DFT results

DFT-PBEsol gives KLa$_2$TaS$_4$O$_2$ [No. 2] a formation energy of -2.17 eV/atom.

DFT-PBEsol predicts that In2AlGaSe4 [I-42m] has a formation energy of -0.56 eV/atom.

DFT (LDA) predicts that TaRu4Al3 [Pmmm] has a formation energy of -0.64 eV/atom.

DFT-PBEsol gives ordered Mg$_{0.25}$Zn$_{0.75}$Te [No. 38] a formation energy of -0.49 eV/atom.

PET-OMat-S (machine-learned potential) predicts that Co$_5$NiPt$_3$ [No. 157] has a formation energy of -0.01 eV/atom.

DFT-r2SCAN gives ZnSc$_4$Zr [No. 123] a formation energy of -0.12 eV/atom.

MS1 predicts that PdIrGe [No. 186] has a formation energy of -0.30 eV/atom.

PET-OMat-S (machine-learned potential) predicts that AgCuHgSiS$_4$ [No. 82] has a formation energy of -0.36 eV/atom.